ScPt2 [No. 227] by G₀W₀@r2SCAN -> G0W0 quasiparticle lifetime of electrons 2 eV above the Fermi level 3.4 fs, electron λ_inel (2 eV, G₀W₀) 1.0 nm, electron λ_inel (5 eV, G₀W₀) 0.41 nm, G0W0 hole lifetime at 2 eV 6.6 fs, G0W0 hole inelastic mean free path at 2 eV 1.9 nm
Mg3Ga2Si2 [No. 71] by r2SCAN meta-GGA -> E_f -0.04 eV per atom
InSnTe [No. 166] by r2SCAN meta-GGA -> electronic contribution to the dielectric constant from r2SCAN 11.92
PtSeS [No. 156] by r2SCAN meta-GGA -> computed smallest direct band-gap energy E_g,dir 1.06 eV
Sc2Ni2Cd3 [Cmmm] by r2SCAN meta-GGA -> total magnetic moment per atom 0.00 μ_B/atom
MnInAlS4 [Pnma] by harmonic phonons (r2SCAN, with PBEsol+U's Born charges) -> lowest zone-centre optical mode frequency calculated with r2SCAN (negative if imaginary) 51 cm^-1, r2SCAN wavenumber of the highest optical mode at Γ excluding the non-analytical term 488 cm^-1, lowest wavenumber of the cell-doubling phonons calculated with r2SCAN (negative if imaginary) 32 cm^-1, largest-magnitude imaginary frequency in the r2SCAN phonon spectrum (shown as negative, 0 if none) 0 cm^-1, highest r2SCAN phonon frequency 511 cm^-1, average phonon frequency (r2SCAN) 220 cm^-1
Y3ScO6 [No. 206], temperature: 300 by HSE06 hybrid DFT -> κ_L along c at 300 K (HSE06, phonon BTE) 8.35 W/m·K
chalcopyrite silver aluminum ditelluride by Boltzmann equation in r2SCAN -> coherence fraction κ_C/(κ_P + κ_C) at 300 K from r2SCAN BTE calculations 4.90 %, κ_ph anisotropy ratio (max/min, 300 K, r2SCAN-BTE) 1.05, 300 K lattice thermal conductivity (LTC) in the lowest-κ direction from r2SCAN Boltzmann transport calculations 1.58 W/m·K, mean relative phonon linewidth at 300 K (BTE, r2SCAN) 2.55 %, Tr(κ_L)/3 (r2SCAN, T = 300 K) 1.64 W/m·K